Computed values

alpha-aluminium oxide, Cᵢ defect, q = +4, defect density 1×10²⁰ cm⁻³, without phonon-carrier scattering, orientational average by HSE06 (partly with r2SCAN force constants) + T-matrix and Boltzmann transport (remark: the same calculation in r2SCAN missed its lab check on dopants that give free carriers; the defect's scattering is probably a little low) -> reduction of the lattice thermal conductivity at 300 K 26 %, added thermal resistivity at 300 K 9.3 m K/kW
3C-carborundum [F4̄3m, No. 216], Zr_C defect, 1E20 defects/cm3 of charge +2, Zr shifted off its lattice site (interstitial-like, adjacent vacancy), phonon scattering by carriers not included by PBEsol (partly with r2SCAN force constants) + T-matrix and Boltzmann transport (remark: the same calculation in r2SCAN missed its lab check on dopants that give free carriers; the defect's scattering is probably a little low; may not be converged in the phonon mesh; from a small supercell, whose images affect the defect strongly) -> reduction of the lattice thermal conductivity at 300 K 71 %, added thermal resistivity at 300 K 5.0 m K/kW